DFT results

| Compound | Space group | System | Functional | Remark | Result |
|---|---|---|---|---|---|
| a Si dangling bond (backed by two Si and one O) near the interface of Hf0.5Zr0.5O2/SiO2 on Si(001) | - | 0.6 Å into the Si from interface 1, the upper (001) face of Si against SiO2 | HSE06 | one site in one model; this method failed its lab check | thermodynamic charge-state transition energy (+1/0) from the top of the silicon valence band 0.41 eV; separation of the Si conduction-band bottom from the +1/0 charge-state transition level, E<sub>CBM</sub> − ε 0.72 eV; (+1/0) charge transition level above the a-SiO<sub>2</sub> VBM 4.38 eV; E<sub>c</sub> − E(+1/0), amorphous SiO<sub>2</sub> 3.10 eV; (+1/0) charge transition level above the a-Hf<sub>0.5</sub>Zr<sub>0.5</sub>O<sub>2</sub> VBM 3.52 eV; E<sub>c</sub> − E(+1/0), amorphous Hf<sub>0.5</sub>Zr<sub>0.5</sub>O<sub>2</sub> 1.79 eV |
| amorphous WO3 with 4.1 OH per nm² (a model of tungsten's native oxide) | - | reaction O-H* + HfCpCl3 → O-Hf(C5H5)Cl2* + HCl (HfCpCl3 = trichloro(cyclopentadienyl)hafnium), 1.46 nm² cell | HSE06-D3(BJ)//r²SCAN+rVV10 | r2SCAN+rVV10 missed its lab check on barriers; a lower path may exist; one patch of a glass that a learned potential made | activation barrier relative to the adsorbed state 0.71 eV; saddle-point energy relative to the isolated reactants -0.63 eV |
| dissociative electron attachment to gas-phase NbOF<sub>2</sub> yielding O⁻ and NbF<sub>2</sub> | - | - | ωB97M-V//ωB97X-D3(BJ) | not checked against measurements | 0 K thermochemical limit for the reaction 5.66 eV |
| a-HfO<sub>2</sub> (6.7 OH/nm²) | - | reaction O-H* + HfCp2Me2 → O-Hf(C5H5)Me2* + CpH (HfCp2Me2 = bis(cyclopentadienyl)dimethylhafnium) at a full inhibitor layer of trimethoxy(propyl)silane (bound by Si(nPr)(OMe)3 + H* → SiC5H13O2* + CH4O; 2.5 per nm²), less one molecule per cell,, supercell area 1.19 nm², p<sub>gas</sub> = 10 Pa | transition-state theory on optB88-vdW//r²SCAN+rVV10 | not checked against measurements; from a constrained structure, not a true saddle; one patch of a glass that a learned potential made; with estimated vibrations | log10(k/s⁻¹) from the adsorbed state at 250 °C -14.9 |
| the gas-phase reaction RhBr3 → RhBr2 + Br | - | - | ωB97M-V//PBE0-D3(BJ) | not checked against measurements; unsure, as CCSD(T) disagrees; a ground state's spin is unsure | BDE at 298 K 154.8 kJ/mol; ΔG<sub>rxn</sub> at 298 K and 1 bar 118 kJ/mol; ΔG<sub>rxn</sub> at 500 K and 1 bar 92 kJ/mol; ΔG<sub>rxn</sub> at 700 K and 1 bar 66 kJ/mol |
| hafnium silicate | I4<sub>1</sub>/amd | substitutional bismuth impurity at the hafnium site (Bi<sub>Hf</sub>) | HSE06 | a charge may not be stable; this method missed its lab check on levels | 0–0 transition energy for electron capture starting from charge state 0 5.15 eV; reorganisation energy λ for electron capture by a centre of charge 0 1.00 eV; average phonon energy for electron capture in charge state 0 92 meV; lower limit of the Huang-Rhys parameter for electron capture at q = 0 10.9; classical barrier for electron capture by multiphonon emission at a center of charge 0 4.27 eV; luminescence band maximum for radiative capture of an electron by the defect with charge 0 4.14 eV |
| amorphous InGaZnO<sub>4</sub> generated with a cooling rate of 3 K/ps | - | H atom (neighbours Zn at 1.82 Å (which has 4 O); nearest O at 2.52 and 2.54 Å) with the most spin in its sphere at interstitial H (charge 0; as H on metal; nearest metals Zn at 1.8 Å, Ga at 2.7 Å, Zn at 2.8 Å, Ga at 3.1 Å and Ga at 3.2 Å) | HSE06 on r²SCAN geometries | a learned potential made the glass; this form is never the stable one in HSE06 | s-orbital spin population in the atom's PAW sphere 0.320 electrons |
| second intermediate in the aqueous cleavage of the Zr-O bond of Zr(OH)3-OZr(OH)3 (a cluster model of ZrO2) by two HF | - | 3 further explicit waters, etchant at 1 mol/L, its parts already together, a path on which the metal first binds the new group; at this point: with the bond whole and a new group other than water on the metal | ωB97M-V/SMD//B3LYP-D4 | - | Wiberg index of the scissile Zr–O bond to the leaving group 0.46; IAO atomic charge at the Zr centre 1.83 e; net atomic charge of the leaving O from IAO population analysis -0.82 e |
| α-aluminum fluoride | R-3c | substitutional nitrogen impurity at the fluorine site (N<sub>F</sub>), at the chemical-potential limit giving the lowest formation energy, Δμ(N) = -1.03 eV, Δμ(F) = -4.43 eV (elemental references) | r²SCAN with HSE06 band edges | not checked against measurements | formation energy at the VBM for charge state +1 1.59 eV; formation energy at the VBM for charge state 0 4.31 eV; formation energy at the VBM for charge state -1 11.34 eV; defect formation enthalpy with the Fermi energy at midgap 4.31 eV |
| gaseous Cu(NEt2) | - | name: (diethylamido)copper | binary-encounter-Bethe (BEB) theory on Hartree-Fock orbitals with an ωB97M-V threshold | not checked against measurements; Hartree-Fock's electronic state may differ from DFT's | peak total electron-impact ionisation cross-section 16.3 Å²; electron ionization (EI) cross-section peak energy 84 eV |
| polar o-HfO<sub>2</sub> co-doped with cation-site Ta (6.25%) and anion-site N (3.12%) | - | zero stress, one Hf<sub>30</sub>Ta<sub>2</sub>O<sub>62</sub>N<sub>2</sub> special quasirandom structure (SQS) | HSE06 | not checked against measurements | bulk modulus (Voigt–Reuss–Hill average) 219 GPa; Hill average of the shear modulus, μ<sub>H</sub> 119 GPa |
| reaction MoCp(CO)2(NO)* → Mo(CO)2(NO)* + (Cp)* on Mo(110) precovered with 11.4 H per nm² | - | surface cell area 1.75 nm² | harmonic transition-state theory on optB88-vdW//rev-vdW-DF2 | the same calculation in rev-vdW-DF2 missed its lab check on clean surfaces' barriers; DFT didn't follow the whole path; may be too fast, as any rise to the separated fragments isn't counted | log10(reaction probability per collision from the gas) at 300 °C, site blocking by the layer ignored -0.2 |
| one Li adatom on freestanding perfect h-BN monolayer with the in-plane lattice expanded by 2% biaxially | - | adsorbed state, relaxed | r²SCAN+rVV10 | this method missed its lab check | perpendicular distance from the mid-plane of the sheet 2.48 Å |
| GeH<sub>2</sub>(OH)–TeGeH<sub>3</sub> + H<sub>3</sub>O⁺(aq) (Ge–Te acid hydrolysis, GeTe cluster model) | - | extra explicit waters: 3, etchant: 1 M, mechanism: associative, path: alternative to the lowest found | ωB97M-V/C-PCM//B3LYP-D4 | this method missed its lab check; probably too high, as the hydronium must stay beside the bond | Δ‡G at 25 °C (greatest increase from the reactants or any preceding local minimum) 134.1 kJ/mol |
| amorphous ternary oxide containing indium and gallium in a mole ratio of 1 to 1 | - | O atom (bonded to 3 In and 1 Ga; 3.98 Å from the defect) at interstitial H (charge -1; as H on metal; nearest metals In at 1.7 Å, In at 2.0 Å, Ga at 3.2 Å, Ga at 3.5 Å and In at 3.5 Å) | r2SCAN | such values missed their lab check; a learned potential made the glass; usually not the lowest form at this charge; includes a lasting rearrangement of the glass | ¹⁷O quadrupole coupling constant (C_Q) -1.74 MHz; EFG asymmetry parameter η 0.66 |
| formation of the AlCl₃⁻ product ion from gas-phase AlCl₃(NH₃)⁻ by NH₃ loss | - | - | ωB97M-V//ωB97X-D3(BJ) | not checked against measurements | dissociation energy (T = 0 K) 0.55 eV |
| gas-phase dissociative electron attachment e⁻ + SiMe2Et → SiMeEt⁻ + CH3 | - | - | B2GP-PLYP-D3(BJ)//ωB97X-D3(BJ) | not checked against measurements | 0 K thermochemical limit for the reaction 2.21 eV |
| diamond cubic silicon | - | gold–indium defect pair (Au<sub>Si</sub>–In<sub>Si</sub>), charge -2, atom: Au with 3 Si at 2.35 Å and 1 In at 2.71 Å, part of the defect | r²SCAN ΔSCF | such values missed their lab check, which had only other elements; the reference defect: the ground state's spin is unsure; one k-point can split like atoms by about 0.3 eV; the frozen core may make Au's shifts too large; less sure, as charge may have moved towards the hole | Au 4f core-level shift with respect to Au_Si in the -1 charge state -0.63 eV; final-state contribution to the Au 4f core-level shift relative to Au on the Si site in charge state -1 0.15 eV |
| otherwise H-terminated GaN(0001) | - | reaction NH3(g) + CH3* → NH2* + CH4(g) (exchange with a surface group; the molecule's H atom bonds to the surface group's C atom, and the rest of the molecule stays on the surface) at a surface Ga atom, 3/4 ML H, with an H-terminated Ga neighbour, 1.05 nm² supercell | r²SCAN+rVV10 | not checked against measurements | E<sub>a</sub> from the adsorbed state 1.50 eV; energy of the transition state above the separated reactants -0.47 eV; reverse activation energy from the adsorbed products 0.22 eV |
| iridium monosilicide | Pnma | random substitution of iridium by silicon, c = 3.0/100 per lattice site, or 6% relative to Ir sites only | PBEsol | a cell changed shape, which a film might not allow | volumetric mass density 12.3 g/cm^3; volume change relative to the perfect crystal with the same number of lattice sites (uncertainty at least 0.5 percentage points) 1.4 % |
| Al-doped Pbcn HfO<sub>2</sub> (6.25 cat.% Al) with compensating O vacancies on 1.56% of O sites | - | epitaxially strained to the (111) plane of the polar phase at +3% biaxial strain, in its own lowest-energy orientation, single Hf<sub>30</sub>Al<sub>2</sub>O<sub>63</sub> SQS | PBEsol | not checked against measurements | shortest axis of the pseudocubic unit cell 4.986 Å; intermediate pseudocubic lattice constant 5.166 Å; pseudocubic long-axis length 5.551 Å |
| single Hf-for-Si substitution in the terminating Si plane of CoSi<sub>2</sub>(111) | - | - | rev-vdW-DF2 | this method missed its lab check on pure metals; the thin clean slab is slightly more stable with its upper planes slid | substitution energy of Hf for Si relative to bulk Hf and bulk Si 0.26 eV; segregation energy relative to the equivalent site 6.1 Å below the surface (negative if this site is favored) -0.11 eV |
| clean NiAl(110) | - | surface Al atom (bonded to 6 Ni and 4 Al, and to Cl of the adsorbate; level with the adsorbate-free surface's top heavy atom) beside adsorbed atomic Cl, adsorbed at an areal density of 1.08/nm² | r²SCAN on r²SCAN+rVV10 geometries | - | ground-state QTAIM charge of Al 1.74 e; Al Bader charge (core-hole state, incl. hole charge) 0.30 e |
| amorphous ternary oxide containing gallium and zinc in a mole ratio of 1 to 2 | - | O atom (of a hydroxyl; neighbours Zn at 1.93 Å (which has 4 O), Zn at 2.01 Å (4 O); H at 0.970 Å; 0.97 Å from the defect) at interstitial H (charge +1; as a hydroxyl; nearest metals Zn at 2.5 Å, Zn at 2.7 Å, Zn at 2.8 Å, Ga at 2.8 Å and Ga at 3.1 Å) | LAK on r²SCAN geometries | such values missed their lab check; a learned potential made the glass; includes a lasting rearrangement of the glass; the sign means little, as η is near 1 | ¹⁷O quadrupole coupling constant (C_Q) -6.79 MHz; EFG asymmetry parameter η 0.90 |
| Al/Ta co-substituted rutile TiO<sub>2</sub> (1 Al and 1 Ta per 8 f.u., each replacing one Ti) | - | most energetically favorable configuration examined, (110) film with 0% biaxial misfit strain, symmetry Cm, ideal rutile parent-cell axes a ≤ b | PBEsol on r²SCAN+rVV10 geometries | not checked against measurements; for one orientation of the dopants | mean Born effective charge Z*<sub>aa</sub> of Ti 5.95 e; site-averaged b-axis Born effective charge of titanium 5.95 e; average c-axis Born charge of titanium 6.94 e; mean Born effective charge Z*<sub>aa</sub> of Al 3.60 e; site-averaged b-axis Born effective charge of aluminum 3.60 e; average c-axis Born charge of aluminum 4.21 e |
| Al in place of Hf at the 180° domain wall on (110) in polar orthorhombic (Pca21) Hf0.5Zr0.5O2 | - | with the tetragonal pattern reversed and the polar layers in register, cations ordered in planes that alternate along c, charge -1, defect at (0, 0, 0) of the non-polar parent's cell, one defect per 74 Å² of wall, wall moving with oxygen crossing the cation plane | PBEsol on r²SCAN+rVV10 geometries | not checked against measurements; depends on the cell's width; uncorrected for its images' field, which can attract the wall | easier-direction activation barrier for a domain-wall step across the defect 0.219 eV; activation energy of the single wall step that crosses the defect, taken in the harder direction 0.359 eV; overall energy barrier for the domain wall to pass the defect, easier direction 0.359 eV; highest overall energy barrier for domain-wall motion past the defect in the harder direction 0.410 eV |
| beta-gallium oxide | - | substitutional chromium impurity at the gallium site (Cr<sub>Ga</sub>), Ga site surrounded by 6 O atoms averaging 2.00 Å away, m<sub>tot</sub>(q = +1) = 2 μB, m<sub>tot</sub>(q = 0) = 3 μB | r2SCAN | this method missed its lab check | trap level E<sub>t</sub> − E<sub>v</sub> (+/0) 0.80 eV; trap depth E<sub>c</sub> − E<sub>t</sub> (+/0) 2.22 eV |
| gaseous MoCl(NH2) | - | name: amidochloromolybdenum | ωB97M-V//ωB97X-D3(BJ) | - | Mo 4d character of the vertically ionized orbital 44 %; Mo 5s character of the vertically ionized orbital 38 %; N 2p character of the vertically ionized orbital 8 %; Cl 3p character of the vertically ionized orbital 4 %; fraction of the orbital vacated by vertical ionization not spanned by the occupied free-atom shells 5 %; r<sub>rms</sub> of the orbital vacated on vertical ionisation 1.6 Å |
| dissociative electron ionisation of an isolated Ir(C<sub>2</sub>H<sub>4</sub>)(CO) molecule into Ir(CO)⁺, neutral C<sub>2</sub>H<sub>4</sub> and 2 outgoing electrons | - | - | r²SCAN-D4//ωB97X-D3(BJ) | not checked against measurements | 0 K thermochemical limit for the reaction 10.51 eV |
| Ru(0001) surface carrying 7.9 adsorbed fluorine atoms per nm², with no termination before adsorption | - | removal of one surface atom as RuF5(g), 0.76 nm² surface cell | rev-vdW-DF2//r²SCAN+rVV10 | not checked against measurements; an upper bound | removal energy at the easiest site found, with any ligands taken from the surface 7.15 eV |
| amorphous 3:1:1 indium-gallium-zinc oxide | - | In atom (bonded to 5 O and 1 H; to 6 O without the defect; 2.17 Å from the defect) at an O vacancy holding one H (charge +1; as H on metal; the missing O was bonded to 2 In, 1 Ga and 1 Zn; nearest metals Ga at 1.9 Å, In at 2.4 Å, In at 2.5 Å, Zn at 2.6 Å and In at 3.4 Å) | r2SCAN | such values missed their lab check, which had only other elements; a learned potential made the glass | C_Q (e²qQ/h) of ¹¹⁵In 213 MHz; EFG asymmetry parameter η 0.52 |
| amorphous 1:3:6 indium-gallium-zinc oxide | - | O atom (bonded to 1 In, 1 Ga and 2 Zn; 3.09 Å from the defect) at an O vacancy (charge +2; the missing O was bonded to 1 In and 2 Zn; nearest metals In at 2.3 Å, Zn at 2.6 Å, Zn at 2.9 Å, Zn at 2.9 Å and Zn at 3.1 Å) | LAK on r²SCAN geometries | such values missed their lab check; a learned potential made the glass | ¹⁷O quadrupole coupling constant (C_Q) -3.14 MHz |